According to HSE, a P-site vacancy with H added, near the interface of Al₂O₃ on InP(001) terminated by In (2.0 Å into the InP from interface 1, its upper cation-terminated (001) face against Al₂O₃) (remark: one site in one model; includes a wider rearrangement of the stack; its depth differs with its charge; not checked against measurements) has an energy gain on capture of a free H atom (positive if bound) without change of the charge state -1 of 2.30 eV.

According to HSE, V_O + H near the interface of a-HfO₂ on a-In₂O₃ (depth in a-In₂O₃ = 0.6 Å, relative to interface 1) (remark: one site in one model; includes a wider rearrangement of the stack; a lower structure may be missing; the passivant doesn't stay bonded at the defect; its depth differs with its charge; not checked against measurements) has an energy gain on capture of a free H atom (positive if bound) without change of the charge state +2 of 1.94 eV, a binding energy Eb referenced to an isolated H atom, positive for a bound state, for the Fermi level at the valence band maximum of amorphous In₂O₃ of 5.42 eV, an energy gain on capture of a free H atom (positive if bound), Fermi level at the centre of the a-In₂O₃ gap of 4.40 eV and a detachment energy of hydrogen as a free atom when the Fermi level lies at the conduction band edge of amorphous In₂O₃ of 3.38 eV.